compound & space group & method & result \\
\hline
ScInN2 & P4/mmm & PET-MAD-S 1.6 (machine-learned potential) & shear modulus (Hill average) 125.2 GPa; Young's modulus (Hill average) 309.6 GPa; elastic constant C11 391.3 GPa; elastic constant C12 75.21 GPa; elastic constant C13 125.2 GPa; elastic constant C33 324.6 GPa \\
CuPt-type InGaAs$_{2}$ & - & PET-MAD-S 1.6+D3(BJ) (machine-learned potential) & shear modulus (Hill average) 31.42 GPa; Young's modulus (Hill average) 80.29 GPa; energy relative to the Amm2 structure 12.66 meV/atom; Poisson's ratio (Hill average) 0.278; Vickers hardness (empirical estimate) 4.744 GPa; longitudinal speed of sound in a polycrystal 4.309 km/s \\